Interstitial N in Zr6RuSn2 [P-62m] was studied in r²SCAN, where its binding energy of a single interstitial N atom equals 2.30 eV, its volume change on inserting one N atom equals 8.0 Å3 and its change in total cell magnetisation on addition of one nitrogen atom equals 0.00 μ_B.
Within r²SCAN, N in an interstitial position in Er4Mg3Si2 [#10] (remark: 4f moments left out) is found to have a binding energy of a single interstitial N atom of 3.85 eV, a volume change on inserting one N atom of 0.7 Å3 and a change in total cell magnetisation on addition of one nitrogen atom of 0.00 μ_B.
N in an interstitial position in Sc15Pd4Al5 [#160] was studied in r²SCAN, where its binding energy of a single interstitial N atom equals 4.34 eV, its volume change on inserting one N atom equals -2.9 Å3 and its change in total cell magnetisation on addition of one nitrogen atom equals -2.13 μ_B.
Within r²SCAN, N in an interstitial position in SrLaSc3RuSn2 [#123] is found to have a binding energy of a single interstitial N atom of 4.45 eV, a volume change on inserting one N atom of -6.1 Å3 and a change in total cell magnetisation on addition of one nitrogen atom of 0.00 μ_B.
N in an interstitial position in Sc2ZrNi2 [#12] was studied in r²SCAN, where its binding energy of a single interstitial N atom equals 3.84 eV, its volume change on inserting one N atom equals -3.0 Å3 and its change in total cell magnetisation on addition of one nitrogen atom equals -0.06 μ_B.
Within r²SCAN, interstitial N in LaY2Co [Pnma] (remark: in a cell of 16 atoms) is found to have a binding energy of a single interstitial N atom of 3.26 eV and a volume change on inserting one N atom of 0.3 Å3.
Within r²SCAN, interstitial N in Sc2ZrCo [Pnma] (remark: in a cell of 16 atoms) is found to have a binding energy of a single interstitial N atom of 4.11 eV and a volume change on inserting one N atom of -0.8 Å3.
N in an interstitial position in cubic titanium trialuminide was studied in r²SCAN, where its binding energy of a single interstitial N atom equals 0.49 eV, its volume change on inserting one N atom equals 4.9 Å3 and its change in total cell magnetisation on addition of one nitrogen atom equals 0.00 μ_B.
N in an interstitial position in Hf9Ti11Si12 [#189] was studied in r²SCAN, where its binding energy of a single interstitial N atom equals 4.09 eV and its volume change on inserting one N atom equals -1.5 Å3.
N in an interstitial position in Sr3AcAl8 [#51] was studied in r²SCAN, where its binding energy of a single interstitial N atom equals 1.85 eV, its volume change on inserting one N atom equals 8.8 Å3 and its change in total cell magnetisation on addition of one nitrogen atom equals -1.44 μ_B.
Within r²SCAN, N in an interstitial position in La2Zr3RuSn2 [#123] is found to have a binding energy of a single interstitial N atom of 3.77 eV, a volume change on inserting one N atom of -1.3 Å3 and a change in total cell magnetisation on addition of one nitrogen atom of 5.23 μ_B.
Within r²SCAN, interstitial N in Ca3Ga [Cmcm] (remark: in a cell of 16 atoms) is found to have a binding energy of a single interstitial N atom of 2.30 eV and a volume change on inserting one N atom of -21.0 Å3.
N in an interstitial position in Y2GaSi [#11] was studied in r²SCAN, where its binding energy of a single interstitial N atom equals 1.48 eV, its volume change on inserting one N atom equals 4.6 Å3 and its change in total cell magnetisation on addition of one nitrogen atom equals 0.70 μ_B.
Within r²SCAN, N in an interstitial position in La2YSi2 [#127] is found to have a binding energy of a single interstitial N atom of 3.43 eV and a volume change on inserting one N atom of 2.9 Å3.
Interstitial N in Y2Sc3RuSn2 [P4/mmm] was studied in r²SCAN, where its binding energy of a single interstitial N atom equals 4.27 eV, its volume change on inserting one N atom equals -3.9 Å3 and its change in total cell magnetisation on addition of one nitrogen atom equals 0.62 μ_B.
Within r²SCAN, interstitial N in Tm5PdGe2 [Cmcm] (remark: 4f moments left out) is found to have a binding energy of a single interstitial N atom of 3.73 eV, a volume change on inserting one N atom of -6.5 Å3 and a change in total cell magnetisation on addition of one nitrogen atom of 0.00 μ_B.